{"compound": "Ba2Al7Sn", "space_group": "P-4m2", "system": "on the lattice of Ba2Ga7Sn", "method": "optPBE-vdW", "D(E) averaged from about 0.2 eV below to about 0.2 eV above E_F [states/eV per atom]": 0.305}
{"compound": "Cl6GaTa2", "space_group": "C2/m", "method": "rev-vdW-DF2", "D(E) averaged from about 0.2 eV below to about 0.2 eV above E_F [states/eV per atom]": 0.177}
{"compound": "TiMoSe4", "space_group": "P2/m", "method": "rev-vdW-DF2", "D(E) averaged from about 0.2 eV below to about 0.2 eV above E_F [states/eV per atom]": 0.625}
{"compound": "Al4Co2CuNi", "space_group": "Amm2", "method": "vdW-DF3-opt1", "D(E) averaged from about 0.2 eV below to about 0.2 eV above E_F [states/eV per atom]": 0.493}
{"compound": "CoPt3", "space_group": "Pm-3m", "system": "-1% uniaxial strain along [001]", "method": "LDA+SOC", "D(E) averaged from about 0.2 eV below to about 0.2 eV above E_F [states/eV per atom]": 1.414, "highest spin moment of any atom [μB]": 1.718, "highest atom-resolved orbital moment m_L in absolute value [μB]": 0.055, "measured": "unstrained CoPt3 (Cu3Au type, Pm-3m): ordered moment = 1.64 μB (for Co, atomically ordered)"}
{"compound": "Ag4Mg2Sr", "space_group": "I4/mmm", "system": "+3% strain along [110], no Poisson relaxation", "method": "LDA", "remark": "doubtful", "D(E) averaged from about 0.2 eV below to about 0.2 eV above E_F [states/eV per atom]": 0.336}
{"compound": "Ir2AgZn5", "space_group": "I4/mmm", "system": "+0.5% uniaxial strain along [100]", "method": "LDA", "D(E) averaged from about 0.2 eV below to about 0.2 eV above E_F [states/eV per atom]": 0.403}
{"compound": "AtHg", "space_group": "Fm-3m", "method": "r2SCAN", "D(E) averaged from about 0.2 eV below to about 0.2 eV above E_F [states/eV per atom]": 0.625, "average Fermi velocity [10⁵ m/s]": 6.792}
{"compound": "AgAl6CuPt2", "space_group": "P3m1", "method": "HSE06", "D(E) averaged from about 0.2 eV below to about 0.2 eV above E_F [states/eV per atom]": 0.152}
{"compound": "Ti4W5", "space_group": "I4/mmm", "method": "r²SCAN+SOC", "D(E) averaged from about 0.2 eV below to about 0.2 eV above E_F [states/eV per atom]": 1.155}
{"compound": "Pt3S3Se2Te", "space_group": "P3m1", "system": "(0001) biaxial strain, ε = -2%", "method": "rev-vdW-DF2", "D(E) averaged from about 0.2 eV below to about 0.2 eV above E_F [states/eV per atom]": 0.217, "energy relative to the unstrained structure [meV atom⁻¹]": 8.233, "mean in-plane stress (negative in compression) [GPa]": -3.304}
{"compound": "Li4P2Sr", "space_group": "Cmmm", "method": "rev-vdW-DF2", "D(E) averaged from about 0.2 eV below to about 0.2 eV above E_F [states/eV per atom]": 0.113}
{"compound": "AgAl2Ni", "space_group": "Pmma", "method": "LDA", "D(E) averaged from about 0.2 eV below to about 0.2 eV above E_F [states/eV per atom]": 0.309}
{"compound": "AlNi4Ru3", "space_group": "Pmmm", "method": "MGGAC", "D(E) averaged from about 0.2 eV below to about 0.2 eV above E_F [states/eV per atom]": 1.103}
{"compound": "NbPd", "space_group": "P2/m", "method": "LDA", "D(E) averaged from about 0.2 eV below to about 0.2 eV above E_F [states/eV per atom]": 0.733}
{"compound": "Cr4TaW4", "space_group": "I4/mmm", "system": "+2% biaxial strain parallel to (001), zero out-of-plane strain", "method": "PBEsol", "D(E) averaged from about 0.2 eV below to about 0.2 eV above E_F [states/eV per atom]": 0.562, "energy relative to the unstrained structure [meV atom⁻¹]": 22.09, "mean in-plane stress (negative in compression) [GPa]": 12.11}
{"compound": "B2Ni3Pt2", "space_group": "C2/m", "system": "under 1.5 GPa pressure", "method": "LDA (VWN)", "D(E) averaged from about 0.2 eV below to about 0.2 eV above E_F [states/eV per atom]": 0.483}
{"compound": "Ir2Nb5Zr", "space_group": "P-4m2", "method": "r2SCAN", "D(E) averaged from about 0.2 eV below to about 0.2 eV above E_F [states/eV per atom]": 0.544}
{"compound": "Al3NiRu2", "space_group": "P4/mmm", "method": "LAK", "D(E) averaged from about 0.2 eV below to about 0.2 eV above E_F [states/eV per atom]": 0.514}
{"compound": "B4W3", "space_group": "Immm", "method": "r²SCAN+rVV10", "D(E) averaged from about 0.2 eV below to about 0.2 eV above E_F [states/eV per atom]": 0.357}
{"compound": "LaAuCuGa2", "space_group": "P4/nmm", "system": "+1% biaxial strain in the (001) plane, other dimensions held", "method": "OFR2", "D(E) averaged from about 0.2 eV below to about 0.2 eV above E_F [states/eV per atom]": 0.575}
{"compound": "AlO4W", "space_group": "Cmmm", "system": "uniaxially strained by -1.5% along [010]", "method": "HSE06", "D(E) averaged from about 0.2 eV below to about 0.2 eV above E_F [states/eV per atom]": 0.057, "energy relative to the unstrained structure [meV atom⁻¹]": 2.796, "longitudinal stress in uniaxial tension (+) or compression (−) [GPa]": -6.106}
{"compound": "NiPt2Ta", "space_group": "I4/mmm", "method": "r2SCAN", "D(E) averaged from about 0.2 eV below to about 0.2 eV above E_F [states/eV per atom]": 0.404, "average Fermi velocity [10⁵ m/s]": 5.029}
{"compound": "CaLi2Pb2Y", "space_group": "P-3m1", "method": "OFR2", "D(E) averaged from about 0.2 eV below to about 0.2 eV above E_F [states/eV per atom]": 0.454}